{"formula": "InGa2P2As", "sg": "Imm2", "xc": "PBEsol", "incompressibility [GPa]": 73}
{"formula": "ordered Mg0.5Cd0.5I2", "sg": "C2/m", "xc": "PBE+D3(BJ)", "incompressibility [GPa]": 18}
{"formula": "KNaNiF6", "sg": "F-43m", "xc": "PBE+U", "incompressibility [GPa]": 31}
{"formula": "Hf3As2S3", "sg": "P-62m", "xc": "MACE-MPA-0 (machine-learned potential)", "incompressibility [GPa]": 88}
{"formula": "Ba2SrCaTi4O12", "sg": "I4/mmm", "xc": "MACE-MPA-0 (machine-learned potential)", "incompressibility [GPa]": 174}
{"formula": "Al2NiRu", "sg": "P4/mmm", "xc": "SevenNet-l3i5 (machine-learned potential)", "incompressibility [GPa]": 173}
{"formula": "CdPbTe2", "sg": "R3m", "xc": "MACE-MPA-0+D3(BJ) (machine-learned potential)", "remark": "doubtful: it relaxed to a cell whose proportions differ from the given one's by over 8%", "incompressibility [GPa]": 23}
{"formula": "TiSnSe4", "sg": "Imma", "xc": "PET-OMat-S (machine-learned potential)", "incompressibility [GPa]": 32}
{"formula": "AlP3O9", "sg": "Cc", "xc": "MACE-MPA-0 (machine-learned potential)", "incompressibility [GPa]": 70}
{"formula": "Ba2Si3Ge", "sg": "Imm2", "xc": "PET-MAD-S 1.6 (machine-learned potential)", "incompressibility [GPa]": 44}
{"formula": "CuAgCo", "sg": "I4mm", "xc": "MACE-MPA-0 (machine-learned potential)", "incompressibility [GPa]": 120}
{"formula": "AuAgNa6O2", "sg": "Fm-3m", "xc": "PBEsol", "incompressibility [GPa]": 33}
{"formula": "Mg6As2PBr3", "sg": "R32", "xc": "PBEsol", "incompressibility [GPa]": 44}
{"formula": "Ni2Pt2CoFe5", "sg": "Pmm2", "xc": "EAM (force field)", "incompressibility [GPa]": 160}
{"formula": "ordered Al0.5In0.5P", "sg": "P-4m2", "xc": "WC", "incompressibility [GPa]": 75}
{"formula": "B3P2N", "sg": "Cmc2_1", "xc": "GFN1-xTB (tight binding)", "incompressibility [GPa]": 214}